Computed values

SnGeSSe3 (space group P3m1) by SCAN (remark: doubtful: it includes the strain energy of another functional's geometry) => formation energy -0.24 eV per atom
ScPtNiCu (space group Pmmm) by SevenNet-0 (machine-learned potential) => formation energy -0.62 eV per atom
SnSiO$_{4}$ (space group Cmmm) by hybrid DFT (HSE06) => calculated band gap 4.11 eV
PbB$_{2}$Se$_{2}$S$_{2}$ (space group C2) by PET-OMAD-S (machine-learned potential) => shear modulus (Hill average) 24.64 GPa, Young's modulus (Hill average) 62.84 GPa, highest zone-centre vibration of the computed cell 747.6 cm⁻¹, energy of mixing from PbB2Se4 and PbB2S4 in the I422 structure 4.711 meV/atom, Poisson's ratio (Hill average) 0.275, longitudinal speed of sound in a polycrystal 3.859 km/s
Ga$_{2}$AlInAs$_{3}$Sb (space group Cm) by MACE-MPA-0 (machine-learned potential) => volume 26.5 Å³ per atom
Zn$_{2}$InGa (space group P4/mmm) by DFT (PBEsol) => formation energy 0.11 eV per atom
BaAg2SiS4 (space group I222), on the lattice of BaAg2SiSe4 by hybrid DFT (HSE06) => calculated band gap 1.90 eV [measured: unstrained BaAg2SiS4 (tetragonal, I-42m): band gap = 2.2 eV]
AgBiO$_{2}$ (space group C2/m) by DFT (PBEsol) => lowest optical phonon at the zone centre (negative if imaginary) 43.54 cm⁻¹, mean electronic relative permittivity 6.461, long-wavelength refractive index (mean over directions) 2.542